PBEsol run on Mn3VRh4 (Im-3m) finished: average DOS within approximately ±0.2 eV of the Fermi level = 0.708 states/eV per atom, electron spin polarization in an energy window around E_F = 39.96 %, arithmetic mean of the Voigt and Reuss shear moduli = 86.86 GPa, E_VRH = 229.1 GPa, largest on-site spin moment = 3.567 μ_B, Hill-averaged Poisson ratio = 0.319
WC run on CoNi2Zn (P4/mmm) finished: average DOS within approximately ±0.2 eV of the Fermi level = 0.868 states/eV per atom, ⟨v_F⟩ = 3.057 10⁵ m/s, electron spin polarization in an energy window around E_F = -56.48 %, largest on-site spin moment = 1.707 μ_B, MAE per atom (> 0 for easy axis) = 0.008 meV atom⁻¹, E_MCA/V (easy axis positive) = 0.116 MJ/m³
r2SCAN+D3(BJ) run on 1T-SiTe2 (P-3m1), uniaxial [11-20] strain of -1.5% finished: average DOS within approximately ±0.2 eV of the Fermi level = 0.389 states/eV per atom, ⟨v_F⟩ = 5.250 10⁵ m/s, E_strained − E_unstrained = 0.933 meV atom⁻¹, applied uniaxial stress (σ > 0 for tension) = -0.806 GPa
HSE06 run on TiTaIrNi5 (Pmm2), biaxially strained by -1.5% in the (010) plane finished: average DOS within approximately ±0.2 eV of the Fermi level = 0.213 states/eV per atom, E_strained − E_unstrained = 6.977 meV atom⁻¹, average in-plane stress (σ_xx + σ_yy)/2 (tensile > 0) = -6.399 GPa
LDA run on Li3Mg (Fm-3m) finished: average DOS within approximately ±0.2 eV of the Fermi level = 0.528 states/eV per atom, ⟨v_F⟩ = 7.295 10⁵ m/s
HSE06 run on RePtS3Se (P3m1), in the TaPtS3Se lattice finished: average DOS within approximately ±0.2 eV of the Fermi level = 0.193 states/eV per atom, electron spin polarization in an energy window around E_F = 86.36 %, largest on-site spin moment = 0.601 μ_B
HSE06 run on Lu6PdIn2 (P-62m) finished: average DOS within approximately ±0.2 eV of the Fermi level = 0.641 states/eV per atom
HSE06 run on Cd3In (Pm-3m), under biaxial strain of +2.4% in the (001) plane, other dimensions fixed finished: average DOS within approximately ±0.2 eV of the Fermi level = 0.311 states/eV per atom, ⟨v_F⟩ = 15.88 10⁵ m/s
r2SCAN run on SnSiTe3 (P-31m), biaxially strained by +1.5% in the (0001) plane finished: average DOS within approximately ±0.2 eV of the Fermi level = 0.411 states/eV per atom
AM05 run on TeSe (F-43m) finished: average DOS within approximately ±0.2 eV of the Fermi level = 0.964 states/eV per atom, ⟨v_F⟩ = 4.670 10⁵ m/s, relative energy vs. the P1 polymorph = 471.0 meV atom⁻¹
MS-PBEl run on 1T'-TaTe2 (C2/m), biaxially strained by +3% in the (100) plane finished: average DOS within approximately ±0.2 eV of the Fermi level = 0.397 states/eV per atom
PBEsol run on Ti4Mo3 (C2/m) finished: average DOS within approximately ±0.2 eV of the Fermi level = 1.308 states/eV per atom
LDA run on MoCo2CuAl4 (R-3m) finished: average DOS within approximately ±0.2 eV of the Fermi level = 0.788 states/eV per atom
PBEsol run on Ru4PtGa5 (P4/mmm) finished: average DOS within approximately ±0.2 eV of the Fermi level = 0.697 states/eV per atom, arithmetic mean of the Voigt and Reuss shear moduli = 82.23 GPa, E_VRH = 219.4 GPa, C11 = 300.6 GPa, C12 = 191.6 GPa, C13 = 169.3 GPa
r2SCAN run on Mo3Al4 (I4/mmm) finished: average DOS within approximately ±0.2 eV of the Fermi level = 0.636 states/eV per atom
PBEsol run on GdCoPb5 (P4/mmm) finished: average DOS within approximately ±0.2 eV of the Fermi level = 0.685 states/eV per atom, electron spin polarization in an energy window around E_F = -25.32 %, largest on-site spin moment = 6.925 μ_B